First-principles data

According to r2SCAN+rVV10//rev-vdW-DF2, CH2OH adsorbed on Ru(10-15) precovered with 0.6 cymene per nm² (1.69 nm² cell, cymene: p-cymene) (remark: the same calculation in rev-vdW-DF2 missed its lab check on clean surfaces; the search may have missed a lower arrangement of the layer; the clean surface's cell may differ in width) has a change in adsorption energy from the clean surface (positive if weaker) of 0.01 eV.

At the RPBE//rev-vdW-DF2 level, MoHCp(CO)3 adsorbed on Mo(110) precovered with 11.4 O per nm² (lateral cell area: 1.75 nm²) (remark: the same calculation in rev-vdW-DF2 missed its lab check on clean surfaces; a bond is so stretched that an adsorbate may be little more than its pieces; it may split as it lands; an adsorbed state may be short-lived; the layer has a lower arrangement that the search missed) shows a change in adsorption energy from the clean surface (positive if weaker) of 2.50 eV.

At the r2SCAN+rVV10//rev-vdW-DF2 level, Al(CH3)3 on acac-precovered Rh(111) (1.9 acac/nm²) (1.57 nm² cell, acac: acetylacetonate) (remark: the same calculation in rev-vdW-DF2 missed its lab check on clean surfaces; an adsorbed state may be short-lived; the slab's lower magnetic state isn't used; the clean surface's cell may differ in width) shows a change in adsorption energy from the clean surface (positive if weaker) of 0.36 eV.

At the rev-vdW-DF2 level, IrCl(CO)3 on Ir(111) with 15.5 preadsorbed Zn atoms per nm² (lateral cell area: 1.03 nm²) (remark: this method missed its lab check on clean surfaces; it may split as it lands; it binds differently on the clean surface) shows a change in adsorption energy from the clean surface (positive if weaker) of 1.94 eV.